Simulation summary

With PBEsol on r²SCAN geometries, we obtain for La_i in amorphous Ga2O3 (charge +3, mean over cells) (remark: not checked against measurements; a learned potential made the glass) an energy barrier to migrate 10 Å from the most stable site of 4.23 eV.